First-principles data

reaction MoH2(cyclo[C(CH2CH2)CHCHCHCH])(EtCp)* → MoH2(EtCp)* + cyclo[C(CH2CH2)CHCHCHCH]* on Mo(110) by harmonic transition-state theory on r²SCAN+rVV10//rev-vdW-DF2 (remark: the same calculation in rev-vdW-DF2 missed its lab check on barriers; an adsorbate's ring lies on the surface, and has nearly left its metal) -> log10 of the forward rate constant in s⁻¹ at 200 °C 10.4, log10 of the forward rate constant in s⁻¹ at 300 °C 10.9, log10 of the forward rate constant in s⁻¹ at 400 °C 11.2
amorphous indium gallium oxide with an atomic In:Ga ratio of 1:2, O atom (bonded to 2 In and 1 Ga; 3.46 Å from the defect) at interstitial H (charge -1; as a hydroxyl; nearest metals Ga at 2.4 Å, Ga at 2.6 Å, In at 2.6 Å, Ga at 2.7 Å and In at 3.0 Å) by LAK on r²SCAN geometries (remark: such values missed their lab check; a learned potential made the glass; metals trap two of the electrons, and in HSE06 such forms are almost never as stable as charge +1) -> ¹⁷O C_Q 4.23 MHz